Computed values

- Si diffusion along the coincidence interface of Cu(111) with Ru(0001), CSL-type match of 13:12 surface cells, in-plane rotation 16.1°, Ru strain -2.7% and -2.7%: DFT (r2SCAN) (remark: this method missed its lab check; an idealized interface) migration energy of the Si–vacancy pair on Cu sites along [-101] 0.78 eV, migration energy of the Si–vacancy pair on Cu sites along [1-21] 0.78 eV, migration energy of the Si interstitial or interstitialcy along [-101] 0.92 eV, migration energy of the Si interstitial or interstitialcy along [1-21] 0.92 eV